First-principles data

wurtzite AlN (P63mc), O on N's site next to Y on Al's site, charge 0, spin 1/2, about C1 symmetry, nucleus: N with 4 Al at 1.87 to 1.90 Å, 1.9 Å from the atom with the most spin | DD-PBE0 on HSE06 geometries (remark: this charge is never the stable one) | isotropic hyperfine parameter A_iso of ¹⁴N 35.9 MHz | dipolar hyperfine coupling T of ¹⁴N (A∥ = A_iso + 2T) 2.17 MHz | ¹⁴N quadrupole coupling constant e²qQ/h -0.20 MHz | net unpaired spin inside the atomic Voronoi polyhedron 0.061 electrons
h-BN (P63/mmc), C-C pair (C_N–C_B), at the measured lattice, charge +1, spin 1/2, about C2v symmetry, nucleus: N with 3 B at 1.43 to 1.46 Å, 4.28 Å from the atom with the most spin | HSE | isotropic hyperfine parameter A_iso of ¹⁴N 1.19 MHz | dipolar hyperfine coupling T of ¹⁴N (A∥ = A_iso + 2T) 1.38 MHz | ¹⁴N quadrupole coupling constant e²qQ/h 0.21 MHz | EFG asymmetry parameter η 0.28 | net unpaired spin inside the atomic Voronoi polyhedron 0.026 electrons | site-projected net spin of s character (PAW sphere) 0.001 electrons